Simulation summary

According to DFT-PBEsol, AuNi$_2$S$_4$V (space group P-42m) (at the lattice parameters of AgNi$_2$VS$_4$) has a N(E) within ~0.2 eV of E$_F$ of 0.856 states/eV per atom, a spin polarization around the Fermi energy of -32.32 % and a maximum local spin moment of 0.420 μ_B. According to v2-sregTM, Cl$_6$CsMnV (space group P312) has a N(E) within ~0.2 eV of E$_F$ of 0.639 states/eV per atom, a spin polarization around the Fermi energy of 100 % and a maximum local spin moment of 4.380 μ_B. At the DFT (r2SCAN) level, Ag$_2$Ga$_2$Y (space group I4/mmm) (at the lattice parameters of YAg$_2$Al$_2$) shows a N(E) within ~0.2 eV of E$_F$ of 0.444 states/eV per atom. According to DFT-PBEsol, AuS$_2$V (space group R-3m) has a N(E) within ~0.2 eV of E$_F$ of 0.459 states/eV per atom and an average v$_F$ of 3.691 10⁵ m/s. At the DFT (r2SCAN) level, InSi$_3$Sr$_4$ (space group Pmm2) shows a N(E) within ~0.2 eV of E$_F$ of 0.237 states/eV per atom. At the MVS level, AlCoFeGaNi$_2$Ti$_2$ (space group Pmm2) shows a N(E) within ~0.2 eV of E$_F$ of 0.460 states/eV per atom, a spin polarization around the Fermi energy of 37.75 % and a maximum local spin moment of 1.616 μ_B. According to DFT (r2SCAN), Al$_2$CdFeRh$_4$ (space group P4/mmm) has a N(E) within ~0.2 eV of E$_F$ of 0.180 states/eV per atom, a spin polarization around the Fermi energy of -14.53 %, a Voigt–Reuss–Hill shear modulus of 95.57 GPa, a VRH-averaged elastic modulus E of 247.2 GPa, a C11 of 332.6 GPa and a C12 of 121.1 GPa. According to hybrid DFT (HSE06), CuPd$_2$Sn (space group P4/mmm) (pressurized to 6 GPa) has a N(E) within ~0.2 eV of E$_F$ of 0.309 states/eV per atom and an average v$_F$ of 8.828 10⁵ m/s. At the DFT (r2SCAN) level, NbIrCo2 (space group Amm2) (+2% uniaxial strain along [010], other dimensions held) shows a N(E) within ~0.2 eV of E$_F$ of 0.776 states/eV per atom, a strain energy per atom of 6.993 meV per atom and an axial stress under uniaxial loading (tensile positive) of 8.728 GPa. At the PBEsol+SOC level, Fe$_7$Pd$_2$ (space group P-3m1) shows a N(E) within ~0.2 eV of E$_F$ of 0.959 states/eV per atom, a maximum local spin moment of 2.775 μ_B and a largest absolute orbital contribution to an atom's magnetic moment of 0.055 μ_B. At the DFT (r2SCAN) level, AgAuGa$_2$La (space group P4/nmm) (at the lattice parameters of LaRhAuGa$_2$) shows a N(E) within ~0.2 eV of E$_F$ of 0.548 states/eV per atom. According to DFT-PBEsol, ordered W$_{0.5}$Mo$_{0.5}$PAs (space group Cm) (+2.25% biaxial strain parallel to (010), zero out-of-plane strain) has a N(E) within ~0.2 eV of E$_F$ of 0.182 states/eV per atom, a strain energy per atom of 20.20 meV per atom and an average in-plane normal stress (+ tensile, − compressive) of 8.882 GPa. At the OFR2 level, ordered Al$_{0.5}$Ga$_{0.5}$ (space group R-3m) ((0001) plane strained biaxially by -1.5%) shows a N(E) within ~0.2 eV of E$_F$ of 0.390 states/eV per atom and an average v$_F$ of 13.99 10⁵ m/s. According to DFT-PBEsol, GeMn$_6$Zn (space group P-6m2) has a N(E) within ~0.2 eV of E$_F$ of 1.411 states/eV per atom, a spin polarization around the Fermi energy of 53.30 % and a maximum local spin moment of 1.162 μ_B. According to TPSS, Cd$_2$OSe (space group P4/nmm) has a N(E) within ~0.2 eV of E$_F$ of 0.199 states/eV per atom. According to PBEsol+SOC, Hf$_3$Pt (space group Pm-3n) (at the lattice parameters of Ti$_3$Pt) has a N(E) within ~0.2 eV of E$_F$ of 0.884 states/eV per atom. According to DFT-PBEsol, CaEuFe$_4$Si$_4$ (space group Cmmm) ((010) plane strained biaxially by -2%) has a N(E) within ~0.2 eV of E$_F$ of 1.250 states/eV per atom, a spin polarization around the Fermi energy of 0.72 %, a maximum local spin moment of 6.550 μ_B, a strain energy per atom of 5.974 meV per atom and an average in-plane normal stress (+ tensile, − compressive) of -3.157 GPa. At the DFT-PBEsol level, tetragonal SrAlBi2 (space group P4/mmm) shows a N(E) within ~0.2 eV of E$_F$ of 0.405 states/eV per atom, an average v$_F$ of 8.434 10⁵ m/s, a Voigt–Reuss–Hill shear modulus of 18.84 GPa, a VRH-averaged elastic modulus E of 49.56 GPa, a C11 of 66.41 GPa and a C12 of 41.82 GPa. According to DFT (r2SCAN), Nb$_7$Ti$_2$ (space group C2/m) (pressurized to 2 GPa) has a N(E) within ~0.2 eV of E$_F$ of 1.444 states/eV per atom, a Voigt–Reuss–Hill shear modulus of 32.80 GPa, a VRH-averaged elastic modulus E of 92.28 GPa, a Voigt-Reuss-Hill Poisson ratio ν$_{VRH}$ of 0.407, an isotropic aggregate V$_P$ of 5.165 km/s and a S-wave velocity of the polycrystalline material of 2.047 km/s. According to DFT (r2SCAN), Ir$_3$Si (space group I4/mcm) ((110) plane strained biaxially by -1%) (remark: doubtful: the average over energy may be far from the value at the Fermi level itself, and can even change the other way) has a N(E) within ~0.2 eV of E$_F$ of 0.533 states/eV per atom. According to DFT (LDA), AuBaP$_2$Rh (space group I-4m2) has a N(E) within ~0.2 eV of E$_F$ of 0.796 states/eV per atom. According to optB86b-vdW, Ti4Ga3Al (space group Pmm2) (on the lattice of Zr4Ga3Al) has a N(E) within ~0.2 eV of E$_F$ of 0.987 states/eV per atom. According to GAM, Ti4FeAl2O (space group P-3m1) (remark: doubtful: it relaxed to a cell whose proportions differ from the given one's by over 8%) has a N(E) within ~0.2 eV of E$_F$ of 0.962 states/eV per atom, a spin polarization around the Fermi energy of -13.32 % and a maximum local spin moment of 2.795 μ_B. According to DFT (r2SCAN), AgLaNTi (space group Cmcm) (at the lattice parameters of LaZrAgN) has a N(E) within ~0.2 eV of E$_F$ of 0.743 states/eV per atom.